{"formula": "Ba4CoFeN4", "sg": "Cm", "xc": "HSE06", "calculated direct band gap [eV]": 1.34, "mass density [g/cm3]": 5.61}
{"formula": "As2Ca3Pt", "sg": "Pnma", "xc": "r2SCAN", "incompressibility [GPa]": 55}